Computed values

Crystal; Space group; Theory; Remark; Calculated band gap [eV]
KAlMo2O8; P-3m1; GW (G0W0@r2SCAN); -; 6.80
Pt6InSb; P4/mmm; DFT-HSE06; -; 0.00
Hg3VO2F6; C2/m; DFT-HSE06; -; 2.54
BaAl2Si2; I4/mmm; DFT-HSE06; -; 0.00
Tl5SbSe4Cl2; Amm2; r2SCAN+rVV10; -; 1.06
KGaOS; Pmc21; DFT-HSE06; -; 3.73
Ni2Mn3Nb(PO4)6; P1; DFT-HSE06; -; 2.67
InRh3O6; Cmmm; DFT-HSE06; -; 0.00
RhNb3(PO4)6; R3; DFT-HSE06; -; 3.35
MgBr2·4H2O; P21/c; r2SCAN+rVV10; -; 5.13
B3AsO6; C2/c; DFT-HSE06; -; 5.71
PmPuBr5; P21/m; DFT-HSE06; 4f levels left out; 0.58
C16H24Br2N4O2S2; P-1; r2SCAN+rVV10; -; 3.46
NaVIO6; P312; DFT-HSE06; -; 2.80
Ba2ScUO6; Fm-3m; DFT-HSE06; -; 4.03
AgPb(SeO3)2; C2/c; DFT-r2SCAN; -; 0.61
C15H15Hf; P63/m; DFT-HSE06; -; 2.01
SmDyNBrCl2; C2/m; DFT-HSE06; 4f levels left out; 3.08
CdRuO4; P2/c; DFT-HSE06; -; 1.20
ordered CuTe0.75S0.25; Pmn21; DFT-HSE06; -; 0.00
NiRh5Se8; F-43m; DFT-r2SCAN; -; 0.00
KMnIrAs2; I-4m2; DFT-HSE06; -; 0.00
NbPdPt; Cmcm; DFT-r2SCAN; -; 0.00
Rb3Ac2PaTe6; C2/m; r2SCAN+rVV10; -; 0.00